| Crystal | Space group | System | Theory | Surface formation energy [J/m2] |
|---|---|---|---|---|
| ZnIn2As2Te | Cc | (010) surface | r2SCAN meta-GGA | 0.4 |
| SiF4 | I-43m | (110) surface | r2SCAN meta-GGA | 0.0 |
| KTlBr4(111) slab | Pnna, orthorhombic | - | r2SCAN+rVV10 | 0.2 |
| FeBeSi(001) slab | P4/nmm, tetragonal | no spin | r2SCAN meta-GGA | 2.2 |
| Mg3GaN3 | Cc | (010) surface | r2SCAN meta-GGA | 0.9 |
| magnesium carbodiimide (MgCN2) | C2/m, monoclinic | (100) facet | r2SCAN+rVV10 | 2.3 |
| stannic selenide (SnSe2) | Pa-3, cubic | (210) facet | r2SCAN+rVV10 | 0.2 |
| MgGaAsPo | R3m | (11-20) surface | r2SCAN meta-GGA | 0.3 |
| MnCo2Al4 | R-3m | (01-15) surface | r2SCAN meta-GGA | 2.0 |
| NiRuCuZn3 | Amm2 | (115) surface, no spin | r2SCAN meta-GGA | 1.9 |
| tungstia (WO3) | P6_3, hexagonal | (10-10) facet | r2SCAN meta-GGA | 0.6 |
| Cs8MoAs14O4(10-3) slab | C2, monoclinic | - | r2SCAN+rVV10 | 0.2 |
| PrMn2GeSi(104) slab | I4mm, tetragonal | - | r2SCAN meta-GGA | 1.3 |
| CaCd4O5(001) slab | I4/m, tetragonal | - | r2SCAN meta-GGA | 0.8 |
| ScZr2NbFe8 | P3m1 | (01-12) surface | r2SCAN+rVV10 | 2.7 |
| VAu4 | I4/m | (301) surface | r2SCAN meta-GGA | 1.2 |
| SrHgSn | F-43m | (100) surface | r2SCAN+rVV10 | 0.8 |
| Ti2NbSn(111) slab | P4_2/mmc, tetragonal | - | r2SCAN meta-GGA | 1.9 |
| Sc3Hf4N8 | C2/m | (010) surface | r2SCAN meta-GGA | 1.4 |
| Tl2Cd3Te4(011) slab | Ibam, orthorhombic | - | r2SCAN+rVV10 | 0.3 |
| Ca2RhO5 | Pna21 | (120) surface | r2SCAN meta-GGA | 0.9 |
| Sc6SbO12 | R-3 | (21-31) surface | r2SCAN meta-GGA | 0.8 |
| naphthalene (C10H8) | P2_1/c, monoclinic | (001) facet | r2SCAN+rVV10 | 0.1 |
| TiMoCo2Si2(001) slab | I-42d, tetragonal | no spin | r2SCAN+rVV10 | 3.3 |